{"formula": "amorphous In-Zn mixed oxide with a molar In-to-Zn ratio of 1:2", "case": "O atom (bonded to 4 Zn; to 2 In and 3 Zn without the defect; 3.83 Å from the defect) at an O vacancy (charge 0; the missing O was bonded to 4 In; nearest metals In at 1.7 Å, In at 1.8 Å, In at 2.5 Å, Zn at 2.9 Å and In at 2.9 Å)", "xc": "HSE06 on r2SCAN geometries", "remark": "such values missed their lab check; a learned potential made the glass; includes a lasting rearrangement of the glass", "C_Q (e²qQ/h) of ¹⁷O [MHz]": 2.29}
{"formula": "amorphous In-Ga-Zn-O (In:Ga:Zn = 10:1:1)", "case": "O atom (bonded to 2 In and 1 Ga; 3.40 Å from the defect) at an O vacancy (charge +2; the missing O was bonded to 3 In; nearest metals In at 2.3 Å, In at 2.5 Å, In at 3.0 Å, In at 3.2 Å and In at 3.5 Å)", "xc": "LAK on r2SCAN geometries", "remark": "such values missed their lab check; a learned potential made the glass", "C_Q (e²qQ/h) of ¹⁷O [MHz]": 6.42}